formula, space group, method, computed mismatch between the optical gap and 3.9 eV [eV]
Na₂O₂, #71, derived from G0W0 with the Bethe-Salpeter equation (from r2SCAN), 0.54